Calculated properties

r2SCAN ΔSCF run on diamond cubic Si (space group Fd-3m), Se on Si's site next to Te on Si's site, charge +2, atom: Se with 3 Si at 2.40 Å, part of the defect (remark: such values missed their lab check, which had only other elements; one k-point can split like atoms by about 0.3 eV; less sure, as charge may have moved towards the hole) finished: Se 3d core-level binding energy shift relative to substitutional Se on the Si site in charge state 0 = 0.33 eV, Se 3d XPS shift due to final-state effects (referenced to selenium substituting for silicon in the 0 charge state) = 0.22 eV
PBEsol ΔSCF on r2SCAN geometries run on cubic SeZn, aluminum–indium defect pair (AlZn–InZn), charge 0, atom: Se with 2 Zn at 2.42 Å, 1 Al at 2.45 Å and 1 In at 2.83 Å, 2.4 Å from the defect (remark: such values missed their lab check, which had only other elements) finished: Se 3d core-level shift relative to the perfect crystal = -0.47 eV